missing O atom with S added, near the boundary of amorphous HfO$_2$ on amorphous InGa$_3$Zn$_2$O$_8$, 0.2 Å into the a-HfO$_2$ from interface 1 by HSE06 (remark: one site in one model; includes a wider rearrangement of the stack; not checked against measurements) => detachment energy of sulfur as a free atom, with the charge state staying at 0 4.31 eV
missing O atom with S added, near the boundary of amorphous Al$_2$O$_3$ on amorphous InGaZn$_4$O$_7$, 0.2 Å into the a-Al$_2$O$_3$ from interface 1 by HISS (remark: one site in one model; a nearby site is lower; a lower state of another sort isn't counted; a lower structure may be missing; not checked against measurements) => detachment energy of sulfur as a free atom, with the charge state staying at +2 2.43 eV, binding energy with respect to atomic S (positive = exothermic binding) at E$_F$ = E$_V$ + E$_g$/2 of amorphous InGaZn$_4$O$_7$ 2.43 eV
missing O atom with S added, near the boundary of amorphous Al$_2$O$_3$ on amorphous InGa$_3$Zn$_2$O$_8$, 0.3 Å into the a-InGa$_3$Zn$_2$O$_8$ from interface 1 by HISS (remark: one site in one model; includes a wider rearrangement of the stack; a lower structure may be missing; not checked against measurements) => detachment energy of sulfur as a free atom, with the charge state staying at +2 1.09 eV
oxygen vacancy with incorporated sulfur near the interface of amorphous SiO$_2$ on amorphous InGaZnO$_4$, model 2, 1.3 Å into the a-InGaZnO$_4$ from interface 2 by HSE06 (remark: one site in one model; a lower structure may be missing; not checked against measurements) => binding energy E$_b$ referenced to an isolated S atom, positive for a bound state, for the Fermi level at the conduction band minimum of amorphous InGaZnO$_4$ 3.94 eV
missing O atom with S added, near the boundary of amorphous Al$_2$O$_3$ on amorphous InGaZnO$_4$, 5.1 Å into the a-Al$_2$O$_3$ from interface 1 by HISS (remark: one site in one model; a nearby site is lower; a lower state of another sort isn't counted; a lower structure may be missing; not checked against measurements) => detachment energy of sulfur as a free atom, with the charge state staying at +2 2.04 eV, binding energy E$_b$ referenced to an isolated S atom, positive for a bound state, for the Fermi level at the conduction band minimum of amorphous InGaZnO$_4$ 4.13 eV